Calculated properties

formula, space group, case, theory, result
orthorhombic In7N2PAs4, "Imm2, #44", "neutral v_In (site 5 of 7), 28-atom supercell", HSE06 hybrid DFT, calculated gap between the highest occupied and lowest unoccupied levels 0.000 eV
Cd2TaN3, C2/m, -, PET-OMAD-S (machine-learned potential), atomic volume 12.3 Å³ per atom